At the GGA-PBE level, the (100) surface of WGeSi (I4mm) (6.5 Å film) (remark: doubtful: it includes the strain energy of another functional's geometry) shows a surface energy per unit area of 2.27 J m⁻².
At the EAM (force field) level, the CoNi2Cu2(110) surface (I4/mmm) (thickness t = 7.0 Å) shows a surface energy per unit area of 1.76 J m⁻².
According to GGA-PBE, the (100) surface of CoNiSi2 (P21) (8.9 Å film) has a surface energy per unit area of 1.93 J m⁻².
At the PET-OMat-S (machine-learned potential) level, the (0001) surface of CoNi2 (P-3m1) (12.0 Å film) shows a surface energy per unit area of 1.89 J m⁻².
At the RPBE level, the (11-20) surface of CdHgSTe (P3m1) (6.5 Å film) (remark: doubtful: it includes the strain energy of another functional's geometry) shows a surface energy per unit area of 0.03 J m⁻².
According to GGA-PBEsol, the (010) surface of CoNiB2 (Amm2) (4.3 Å film) has a surface energy per unit area of 3.25 J m⁻².
According to GGA-PBEsol, the wurtzite indium phosphide(10-10) surface (thickness t = 10.8 Å) has a surface energy per unit area of 0.59 J m⁻². In the lab, InP (F-43m) shows a surface energy of 0.86 J/m² (single crystal, (110) face, indentation bend fracture).
At the r²SCAN level, the EuZn2PAs(11-20) surface (P3m1) (thickness t = 4.1 Å) (remark: doubtful: it includes the strain energy of another functional's geometry) shows a surface energy per unit area of 0.74 J m⁻².
At the optB88-vdW level, the (11-20) surface of Zr2CN (R-3m) (8.2 Å film) (remark: doubtful: it includes the strain energy of another functional's geometry) shows a surface energy per unit area of 3.20 J m⁻².
At the PW91 level, the wurtzite cadmium sulfide(11-20) surface (P63mc) (thickness t = 6.3 Å) (remark: doubtful: it includes the strain energy of another functional's geometry) shows a surface energy per unit area of 0.36 J m⁻².
According to GGA-PBEsol, the diplatinum silicide(010) surface (Pnma) (thickness t = 3.6 Å) has a surface energy per unit area of 1.70 J m⁻².
According to GGA-PBE, the (11-20) surface of Si2CGe (P3m1) (5.2 Å film) has a surface energy per unit area of 0.55 J m⁻².